{"compound": "Ti4GeSi", "space_group": "P4/mcc", "system": "neutral Ti vacancy, 24-atom cell, from the pure elements", "method": "PET-OMat-S (machine-learned potential)", "formation energy [eV]": 3.23}
{"compound": "rhombohedral Hf₂Zr₅C₇", "space_group": "R3̄m", "system": "neutral vacant carbon site (Va_C) (site 3 of 4), 42-atom simulation cell, with respect to the elemental phases", "method": "DFT-r2SCAN", "formation energy [eV]": 1.21}